RPBE run on individual Nb adatom on the (110) face of niobium (remark: the same calculation in r2SCAN+rVV10 missed its lab check on barriers; functionals disagree on its spin) finished: lowest hopping diffusion barrier = 0.268 eV
transition-state theory on ωB97M-V//PBE0-D3(BJ) run on gas-phase reaction Ir(Me-amd)(CO)2 + NH3 → Ir(NH2)(CO)2 + HMe-amd, Me-amd: N,N'-dimethylacetamidinato (remark: not checked against measurements; the saddle lies below the separated products; the reactants first form a complex; the barrier from the reactants' complex may be much higher) finished: log10 of the pseudo-first-order rate constant in s⁻¹ at 100 Pa of co-reactant and 200 °C = -4.9, log10 of the pseudo-first-order rate constant in s⁻¹ at 100 Pa of co-reactant and 300 °C = -2.5, log10 of the pseudo-first-order rate constant in s⁻¹ at 100 Pa of co-reactant and 400 °C = -0.8
optB88-vdW//rev-vdW-DF2 run on reaction Al(CH3CH(CH2)CH3)(Me-amd)* → Al(Me-amd)* + CH3CH(CH2)CH3* on Al-terminated θ-CuAl2(001), Me-amd: N,N'-dimethylacetamidinate (remark: the same calculation in rev-vdW-DF2 missed its lab check) finished: energy barrier for the surface reaction from the adsorbed initial state = 0.77 eV
r2SCAN meta-GGA run on beta-silicon nitride, interstitial hafnium diffusion, path: the lowest for long-range travel along one line, charge +2 (remark: not checked against measurements) finished: diffusion energy barrier = 0.65 eV, activation volume for migration (positive when the barrier increases with pressure) = -0.4 Å3
r2SCAN meta-GGA run on α-gallium(III) nitride, migration of the O(N)–V(N) pair, path: the lowest for long-range travel within one plane, charge +2 (remark: the pair may not be bound; a rival form or path lies close; not checked against measurements) finished: diffusion barrier at -1.5% volume change under isotropic (hydrostatic) strain = 4.116 eV, diffusion barrier at +1.5% volume change under isotropic (hydrostatic) strain = 3.886 eV, migration energy at -2% biaxial strain in the (001) plane = 4.140 eV, activation energy for migration in the most favorable orientation, uniaxially stressed along [100] to -1% strain = 4.023 eV, activation energy for migration in the most favorable orientation, uniaxially stressed along [100] to +1% strain = 3.962 eV
r2SCAN with HSE06 band edges run on indium gallium zinc oxide (R3m), iridium at the indium position, under the most favourable growth conditions for the dopant, Δμ_Ir = 0 eV and Δμ_In = -2.49 eV relative to the elemental phases (remark: not checked against measurements) finished: formation energy at the VBM for charge state +3 = -2.68 eV, formation energy at the VBM for charge state +2 = -2.35 eV, formation energy at the VBM for charge state +1 = -1.33 eV, formation energy at the VBM for charge state 0 = 0.62 eV, ΔH_f (E_F = E_VBM + E_g/2) = 0.18 eV
ωB97X-D3(BJ) run on gaseous PMe2(NHtBu)⁺, doublet, cation of: (tert-butylamino)dimethylphosphine finished: P(center)–C(ligand) distance = 1.801 Å, r(P-N) = 1.634 Å, C–P–C angle = 110 deg, smallest angle subtended at phosphorus by its carbon and nitrogen neighbours = 107 deg, largest angle subtended at P by C and N = 113 deg
LAK on r2SCAN geometries run on amorphous In-Ga-Zn oxide (In:Ga:Zn = 1:3:2), O atom (bonded to 1 Ga and 2 Zn; 3.67 Å from the defect) at an O vacancy (charge +2; the missing O was bonded to 1 Ga and 2 Zn; nearest metals Zn at 2.4 Å, Zn at 2.6 Å, Ga at 2.8 Å, Ga at 3.4 Å and Ga at 3.4 Å) (remark: such values missed their lab check; a learned potential made the glass) finished: ¹⁷O C_Q = 2.98 MHz
DFT-LDA run on a bilayer of PtSSe (S-Pt-Se from the bottom) on H-MoTe2 in AbA BcA stacking, sites lettered from the bottom, anions in capitals, strained to a common lattice (remark: not checked against measurements) finished: spacing of the atomic planes bounding the van der Waals gap = 2.782 Å, potential step (top vacuum minus bottom vacuum) = 75.8 mV, interlayer shear frequency ω_S in the rigid-layer model = 25.0 1/cm, ω_LBM (rigid layers) = 31.4 1/cm
PBEsol ΔSCF on r2SCAN+rVV10 geometries run on OH-terminated amorphous HfO2 (6.7 OH nm⁻²), surface Hf atom (bonded to 6 O, and to O of the adsorbate; 3.2 Å below the adsorbate-free surface's top heavy atom) beside intact adsorbed HCOOH, at a coverage of 0.84/nm² (remark: its lab check passed, but had no case like this; one small patch, and a learned potential made the glass; at best metastable, as a reacted form is lower; less sure for a transition metal in a compound) finished: ΔBE(Hf 4f7/2) vs. the substrate peak = 0.38 eV
r2SCAN+rVV10 run on bare (111)-oriented platinum surface, surface Pt atom (bonded to 9 Pt, and to C of the adsorbate; 0.1 Å above the adsorbate-free surface's top heavy atom) beside the adsorbed product of the step RuCp2 → Ru(C5H5)* + C5H5*, at a coverage of 0.94/nm² (remark: the program warned about the relaxation's electronic state; the product may have lower forms) finished: shortest Pt–Pt bond length = 2.74 Å, upper end of the Pt–Pt bond-length range = 2.86 Å, Pt–C(ads) bond length = 2.09 Å
transition-state theory on optB88-vdW//r2SCAN+rVV10 run on amorphous SiO2 with 4.1 OH per nm², tricarbonyl(trimethylenemethane)ruthenium adsorbed on a full inhibitor layer of butyltrihydroxysilane (bound by Si(nBu)(OH)3 + H* → SiC4H11O2* + H2O; 2.8 per nm²), less one molecule per cell,, 1.45 nm² cell (remark: not checked against measurements; one patch of a glass that a learned potential made; the slab has a lower form; with estimated vibrations) finished: molecular desorption activation energy from the local Arrhenius slope at 250 °C = 0.80 eV, base-10 logarithm of the rate constant for desorption of the intact molecule in s⁻¹ at 150 °C = 8.0, base-10 logarithm of the rate constant for desorption of the intact molecule in s⁻¹ at 250 °C = 9.9, base-10 logarithm of the rate constant for desorption of the intact molecule in s⁻¹ at 350 °C = 11.1
rev-vdW-DF2 run on reaction RuO(dmbd)* → RuO* + dmbd* on Ru(0001), dmbd: 2,3-dimethylbutadiene (remark: this method missed its lab check; the barrier may be too low, as DFT didn't follow the whole path; DFT didn't follow the whole path; an earlier saddle may be higher) finished: energy barrier for the surface reaction from the adsorbed initial state = 0.77 eV
DFT (PBEsol) run on Mo80C20 with an amorphous structure, formed by rapid cooling of the melt (remark: a learned potential made the glass) finished: shortest C–C distance = 2.68 Å, min. C-to-Mo NN distance = 1.99 Å, shortest Mo–Mo distance = 2.39 Å
PBEsol on r2SCAN+rVV10 geometries run on rock-salt MgO, (111) film at +2% biaxial strain, space group R-3m, pseudocubic axes a ≤ b ≤ c (remark: this method missed its lab check) finished: electronic dielectric constant along a = 3.20, electronic dielectric constant ε_∞ along b = 3.20, ε^∞_cc = 3.20
HSE06-D3(BJ)//r2SCAN+rVV10 run on otherwise uncovered silicon (001) surface with 2×1 periodicity, reaction PCl2* → PCl* + Cl* (decomposition of an adsorbed fragment; the group's Cl moves to a surface Si atom that is two bonds from its site, and its P atom bonds to a surface Si atom that is two bonds from its site) at the two atoms of one dimer (Si-PCl2 and Si-Cl), cell cross-section 2.36 nm² parallel to the surface (remark: not checked against measurements; a bare dimer is flat rather than buckled in some state) finished: E_rxn = -0.90 eV, E_rxn to the product, at the best site located = -1.24 eV
r2SCAN-D4//ωB97X-D3(BJ) run on gas-phase ion-pair formation e⁻ + GeMe3(CH2tBu) → GeMe3⁻ + CH2tBu⁺ (rearranged) + e⁻ (remark: not checked against measurements) finished: reaction threshold energy from thermochemistry at 0 K = 8.35 eV
r2SCAN+rVV10 run on monoclinic (P21/c) Hf0.5Zr0.5O2 with Sb on 18.8% of the cation sites and compensating vacancies on 4.69% of the O sites, stress-free, one quasi-random Hf13Zr13Sb6O61 cell finished: Sb effective coordination number = 4.0, average bond length of Sb = 2.090 Å, Hf effective coordination number = 6.4, average bond length of Hf = 2.116 Å, Zr effective coordination number = 6.5, average bond length of Zr = 2.141 Å
r2SCAN meta-GGA run on amorphous ternary oxide containing indium and gallium in a mole ratio of 1 to 1, O atom (bonded to 3 In and 1 Ga; 3.21 Å from the defect) at interstitial H (charge -1; as a hydroxyl; nearest metals Ga at 2.5 Å, In at 2.7 Å, Ga at 2.8 Å, In at 3.1 Å and Ga at 3.3 Å) (remark: such values missed their lab check; a learned potential made the glass; it may ionize in a larger cell; metals trap two of the electrons, and in HSE06 such forms are almost never as stable as charge +1; includes a lasting rearrangement of the glass; the sign means little, as η is near 1) finished: ¹⁷O C_Q = 1.94 MHz, electric-field-gradient (EFG) asymmetry η = 0.94
r2SCAN+SOC run on CaNiGe2 (Cmcm), r2SCAN structure, axes c < a < b finished: ballistic conductance per unit area across the (111) plane = 0.595 ×10¹⁵ S/m²
LAK ΔSCF on r2SCAN geometries run on TiN(001)/a-HfO2/TiN(001) stack, Hf atom (bonded to 5 O at 2.05 to 2.48 Å and 1 N at 2.33 Å; 1.8 Å from the defect's centre; 2.4 Å into the amorphous HfO2 from the electrode's outer plane) at an O vacancy (2.0 Å into the amorphous HfO2 from the electrode's outer plane) in a stack (remark: atoms' shifts narrowly missed their lab check; one small model of the interface; the stack has a lower, rebuilt form; the oxide's binding energies are probably too high) finished: Hf 4f core-level shift relative to the free HfF4 molecule (solid BE from E_F, molecular BE from E_vac) = -8.63 eV
transition-state theory on optB88-vdW//r2SCAN+rVV10 run on hydroxylated m-ZrO2(-111) surface (4.5 bridging OH/nm²), acetic acid adsorbed, cell footprint 1.33 nm² (remark: not checked against measurements; includes a rearrangement of the surface) finished: molecular desorption activation energy from the local Arrhenius slope at 250 °C = 1.44 eV, base-10 logarithm of the rate constant for desorption of the intact molecule in s⁻¹ at 150 °C = -0.1, base-10 logarithm of the rate constant for desorption of the intact molecule in s⁻¹ at 250 °C = 3.2, base-10 logarithm of the rate constant for desorption of the intact molecule in s⁻¹ at 350 °C = 5.4, base-10 logarithm of the rate constant for desorption of the intact molecule in s⁻¹ at 450 °C = 7.0
ωB97M-V//ωB97X-D3(BJ) run on gas-phase dissociation AuCl(CNMe)⁻ → AuCl⁻ + CNMe, CNMe: methyl isocyanide (remark: not checked against measurements) finished: D(0 K) = 1.21 eV
r2SCAN meta-GGA run on a-InGaZnO (In:Ga:Zn = 10:1:1), O atom (bonded to 4 In; 3.57 Å from the defect) at an O vacancy (charge +2; the missing O was bonded to 4 In; nearest metals In at 2.3 Å, In at 2.4 Å, In at 2.4 Å, In at 2.8 Å and In at 3.4 Å) (remark: not checked against measurements; a learned potential made the glass; without the cell's charged background, about 0.2 eV higher per unit of positive charge; with the core hole its sign may differ) finished: ΔE_B(O 1s, initial state) with respect to the pristine-film O average = 0.20 eV, ΔE_B(O 1s, initial state) with respect to the same site in the defect-free cell = 0.16 eV